First-principles data

With vdW-DF2, we obtain for intermetallic Sc4HfCu (P4/mmm) a heat of formation of -0.08 eV per atom. Calculations on In3GaTe2Se2 (Cm) with HSE06+D3(BJ) yield a heat of formation of -0.46 eV per atom. With LDA, we obtain for Ti2IrNiCu2Al2 (P-4m2) (remark: doubtful: it includes the strain energy of another functional's geometry) a heat of formation of -0.57 eV per atom. With r2SCAN+SOC, we obtain for ordered MgSe0.75Te0.25 (R3m) (remark: doubtful: it includes the strain energy of another functional's geometry) a heat of formation of -1.34 eV per atom. With optB88-vdW, we obtain for Sr2BiTaO6 (R-3) a heat of formation of -2.92 eV per atom. Calculations on RbMg4P2Bi (R-3m) with r²SCAN yield a heat of formation of -0.63 eV per atom. Calculations on intermetallic Zr2Nb2Zn (I4/mmm) with HSE06 (remark: doubtful: it includes the strain energy of another functional's geometry) yield a heat of formation of -0.10 eV per atom. With r²SCAN, we obtain for Cd2Hg2Zn3Te7 (cadmium mercury zinc telluride) (R3m) a heat of formation of -0.44 eV per atom. With r²SCAN, we obtain for Y2RuTe (yttrium ruthenium telluride) (R-3m) a heat of formation of -0.77 eV per atom. Calculations on MgZr2Al (P4/mmm) with optPBE-vdW yield a heat of formation of -0.21 eV per atom. Calculations on K4AuBr2Cl (P2/m) with r²SCAN yield a heat of formation of -1.65 eV per atom. With PBEsol, we obtain for Mg3Al3Sb3SO2 (Cm) (remark: doubtful: the cell's symmetry or starting geometry may have kept it from a lower structure) a heat of formation of -0.97 eV per atom. With SG4, we obtain for BaScAgSe3 (barium scandium silver selenide) (Cmcm) a heat of formation of -1.43 eV per atom. With SevenNet-0 (machine-learned potential), we obtain for intermetallic Nb3Ru4Al (Cmmm) (remark: doubtful: it relaxed to a cell whose proportions differ from the given one's by over 8%) a heat of formation of -0.42 eV per atom. With r²SCAN, we obtain for Al5P2AsN2 (I-4m2) a heat of formation of -0.82 eV per atom. Calculations on Sn3PtS3Se5 (P3m1) with LDA (remark: doubtful: it includes the strain energy of another functional's geometry) yield a heat of formation of -0.42 eV per atom. Calculations on intermetallic Ta2Ga (I4/mmm) with PET-OMAD-S (machine-learned potential) yield a heat of formation of -0.10 eV per atom. With PBEsol, we obtain for AgAuCuSbSe4 (I-4) a heat of formation of -0.04 eV per atom. With LDA, we obtain for NbTa3Si2 (Fmm2) (remark: doubtful: it includes the strain energy of another functional's geometry) a heat of formation of -0.58 eV per atom. Calculations on TiHf2O6 (P-31m) with r2SCAN+rVV10 yield a heat of formation of -3.48 eV per atom. Calculations on HfSH2 (R3m) with vdW-DF-cx yield a heat of formation of -1.11 eV per atom. Calculations on magnesium aluminate spinel (Fd-3m) with LAK (remark: doubtful: it includes the strain energy of another functional's geometry) yield a heat of formation of -3.30 eV per atom. In experiments on it, the formation enthalpy is -2300.3 kJ/mol (spinel, 298 K, assessed for consistency with phase equilibria). Calculations on Cu2B2STe3 (C2) with WC (remark: doubtful: it includes the strain energy of another functional's geometry) yield a heat of formation of 0.07 eV per atom. Calculations on Hf3SnSe8 (hafnium tin selenide) (P-3m1) with r2SCAN+D3(BJ) yield a heat of formation of -1.23 eV per atom.